Compound	Space group	System	Method	Remark	Formation enthalpy [eV]
Ga4NP2Sb	Pmm2	neutral Sb vacancy, 32-atom supercell, referenced to the pure elements	HSE06 hybrid DFT	doubtful: it includes the strain energy of another functional's geometry	0.2